Calculated properties

La2NiIrO6 in P-1, no. 2 was studied in r2SCAN meta-GGA, where its mean spins with what they induce (Ni) equals 1.87 μB and its mean spins with what they induce (Ir) equals 0.93 μB.

Within r2SCAN meta-GGA, Co2ZnGa in P4/mmm, no. 123 (remark: With all its spins parallel, the crystal lies 30 meV per spin above this order in r2SCAN, which is far less than in the model. So its spins don't follow the model, and none of these values can be relied on) is found to have a mean spins with what they induce (Co) of 0.96 μB.

Within r2SCAN meta-GGA, V3Cr2Ni in P4/mmm, no. 123 is found to have a mean spins with what they induce (Cr) of 1.77 μB.

Within r2SCAN meta-GGA, TiHg in P4/mmm, no. 123 is found to have a mean spins with what they induce (Ti) of 1.2 μB.

Within r2SCAN meta-GGA, Zr2TiGa2 in Immm, no. 71 is found to have a mean spins with what they induce (Zr) of 0.50 μB and a mean spins with what they induce (Ti) of 0.98 μB.

Within r2SCAN+U, LiMnAs2O7 in P1, no. 1 is found to have a mean spins with what they induce (Mn) of 4 μB.

Within r2SCAN+U, Rb2CuClF3 in Aea2 is found to have a mean spins with what they induce (Cu) of 1 μB.

Sr2CoAuN in P4/mmm, no. 123 was studied in r2SCAN meta-GGA, where its mean spins with what they induce (Co) equals 0.96 μB.

CrRhBr6 in C2 was studied in r2SCAN+U+rVV10, where its mean spins with what they induce (Cr) equals 3 μB.

Within r2SCAN+rVV10, LiMnPaSe4 in Imma, no. 74 is found to have a mean spins with what they induce (Mn) of 5 μB.

Within r2SCAN meta-GGA, Hf3Mn3Ge2Si in P-62m, no. 189 is found to have a mean spins with what they induce (Mn) of 2.7 μB.

Within r2SCAN meta-GGA, CrO2 in Pnma, no. 62 is found to have a mean spins with what they induce (Cr) of 2 μB.

Within r2SCAN+U, CuWO4 in P2_1/c, no. 14 is found to have a mean spins with what they induce (Cu) of 1 μB.

rock-salt MnO in Fm-3m was studied in r2SCAN meta-GGA, where its mean spins with what they induce (Mn) equals 4.89 μB.

Within r2SCAN meta-GGA, SrIr3Cu2 in P6/mmm, no. 191 is found to have a mean spins with what they induce (Ir) of 0.42 μB.

Sr2AlOsO6 in Fm-3m, no. 225 was studied in r2SCAN meta-GGA, where its mean spins with what they induce (Os) equals 2.81 μB.